Calculated properties

At the HSE06 on r²SCAN+rVV10 geometries level, polar orthorhombic HfO₂ (space group 29) with cation-site La at 6.25% and compensating O vacancies on 1.56% of the O sublattice (in-plane cell vectors of the polar phase's (111) plane scaled by -1% biaxial strain, own orientation of lowest energy, one special quasi-random Hf₃₀La₂O₆₃ cell) (remark: not checked against measurements) shows a HOMO offset relative to the polar Pca2_1 film, with levels aligned at the anions of 0.00 eV and a CBO with respect to the polar Pca21 film, aligned at the anions of 0.00 eV.
According to HSE06 on r²SCAN+rVV10 geometries, vacancy-compensated Zn-doped ZrO₂ (monoclinic, P21/c) with 3.12% Zn on cation sites and 1.56% vacancies on O sites (in-plane cell vectors of the polar phase's (111) plane scaled by +2% biaxial strain, own orientation of lowest energy, one special quasi-random Zr₃₁ZnO₆₃ cell) (remark: not checked against measurements) has a HOMO offset relative to the polar Pca2_1 film, with levels aligned at the anions of -0.13 eV and a CBO with respect to the polar Pca21 film, aligned at the anions of -0.06 eV.
According to HSE06 on r²SCAN+rVV10 geometries, m-phase Hf₀.₅Zr₀.₅O₂ (P21/c) with a titanium content of 12.5% of all cations (in-plane cell vectors of the polar phase's (111) plane scaled by 0% biaxial strain, own orientation of lowest energy, one special quasi-random Hf₁₄Zr₁₄Ti₄O₆₄ cell) (remark: not checked against measurements; the monoclinic phase is strongly distorted) has a HOMO offset relative to the polar Pca2_1 film, with levels aligned at the anions of -0.14 eV and a CBO with respect to the polar Pca21 film, aligned at the anions of 0.08 eV.
At the HSE06 on r²SCAN+rVV10 geometries level, tetragonal (P42/nmc) Hf0.5Zr0.5O2 with Ba on 3.12% of the cation sites and compensating vacancies on 1.56% of the O sites (clamped to the polar phase's (111) plane at -1% biaxial strain, in its own lowest orientation, one quasi-random Zr16Hf15BaO63 cell) (remark: not checked against measurements; the tetragonal cell is distorted, and is tetragonal only on average) shows a HOMO offset relative to the polar Pca2_1 film, with levels aligned at the anions of -0.03 eV and a CBO with respect to the polar Pca21 film, aligned at the anions of 0.09 eV.